Simulation summary

Compound, Case, Theory, Remark, ¹⁷O quadrupolar coupling constant C_Q [MHz], Asymmetry parameter η of the electric field gradient tensor
a-InGaZnO4, "O atom (bonded to 1 In, 1 Ga and 2 Zn; 1.84 Å from the defect) at interstitial H (charge +1; as a hydroxyl; nearest metals Zn at 2.2 Å, Ga at 2.3 Å, In at 2.4 Å, In at 2.6 Å and Zn at 2.7 Å)", r2SCAN, such values missed their lab check; a learned potential made the glass, -2.38, 0.28